Calculated properties

Compound	Symmetry	Method	Result	experiment
N₄UY₃	I4/mmm	r2SCAN	saturation magnetization 0.18 T; spin polarisation at the Fermi level 17 %	-
Br₉Mg₂PuRb₃	P-3m1	r2SCAN+rVV10	saturation magnetization 0.14 T; spin polarisation at the Fermi level 89 %	-
Cl₈CsSn₂Ti	P-1	r2SCAN+U+rVV10	saturation magnetization 0.033 T	-
Ca₂LaNi₉	R-3m	r2SCAN	saturation magnetization 0.16 T; spin polarisation at the Fermi level -44 %	-
EuGd₂Te₄	P2/m	r2SCAN+rVV10	saturation magnetization 0.98 T; spin polarisation at the Fermi level 100 %	-
AlFe₄Hf	F-43m	r2SCAN	saturation magnetization 1.08 T; spin polarisation at the Fermi level -16 %	-
NpPu₂Rb₃S₆	C2/m	r2SCAN+rVV10	saturation magnetization 0.48 T	-
Bi₂LaRh₂	P4/nmm	r2SCAN	saturation magnetization 0.048 T; spin polarisation at the Fermi level -1 %	-
AgMgSc₄	P4/mmm	r2SCAN	saturation magnetization 0.23 T; spin polarisation at the Fermi level -14 %	-
La₂Si₂Y	P4/mbm	r2SCAN	saturation magnetization 0.082 T; spin polarisation at the Fermi level 13 %	-
Ti5NbCo4	P4/mmm	r2SCAN	saturation magnetization 0.29 T; spin polarisation at the Fermi level 30 %	-
CrGeMnRh	F-43m	r2SCAN	saturation magnetization 0.33 T; spin polarisation at the Fermi level -48 %	-
CrMnIrSi	F-43m	r2SCAN	saturation magnetization 0.46 T; spin polarisation at the Fermi level 100 %	-
HgCr2O4	Fd-3m	r2SCAN+U	saturation magnetization 0.85 T	-
Al₂CrO₅	C2/c	r2SCAN+U	saturation magnetization 0.32 T	-
AmB₂H₈	Fdd2	r2SCAN	saturation magnetization 0.73 T	-
Pd2Pt2Cu	Immm	r2SCAN	saturation magnetization 0.14 T; spin polarisation at the Fermi level -33 %	-
CaY3Ni14	R3m	r2SCAN	saturation magnetization 0.18 T; spin polarisation at the Fermi level -43 %	-
Fe3W(PO4)6	R3	r2SCAN+U	saturation magnetization 0.20 T; spin polarisation at the Fermi level -100 %	-
Rb4AgU3S8	R-3m	r2SCAN+rVV10	saturation magnetization 0.19 T; spin polarisation at the Fermi level 100 %	-
CuF₆FeTl	C2	r2SCAN+U	saturation magnetization 0.31 T	-
IrRh₂Sr	R-3m	r2SCAN	saturation magnetization 0.041 T; spin polarisation at the Fermi level -18 %	-
Br₂OPu	Immm	r2SCAN+rVV10	saturation magnetization 0.42 T	-
C₂Li₂NiO₆	P2₁/c	r2SCAN+U	saturation magnetization 0.21 T	-
Fe₁₇N₃Y₂	P6₃/mmc	r2SCAN	saturation magnetization 1.87 T; spin polarisation at the Fermi level 25 %	saturation magnetisation 1.46 T (Th2Ni17 type)
AlLa₂Ru	Cm	r2SCAN	saturation magnetization 0.052 T; spin polarisation at the Fermi level 0.0 %	-
AlC₄Sc₈	I4/m	r2SCAN	saturation magnetization 0.093 T; spin polarisation at the Fermi level 48 %	-
Cl₉Cr₂Rb₃Sr	P-3m1	r2SCAN+U+rVV10	saturation magnetization 0.23 T; spin polarisation at the Fermi level 100 %	-
La₆Mg₂Y	Fmmm	r2SCAN	saturation magnetization 0.053 T; spin polarisation at the Fermi level -16 %	-
AgCl₆IrNa	P-31c	r2SCAN	saturation magnetization 0.056 T; spin polarisation at the Fermi level -97 %	-
Cl₁₀IrY₆	P-1	r2SCAN+rVV10	saturation magnetization 0.025 T; spin polarisation at the Fermi level -84 %	-
IrNiPt₆	I4/mmm	r2SCAN	saturation magnetization 0.22 T; spin polarisation at the Fermi level -33 %	-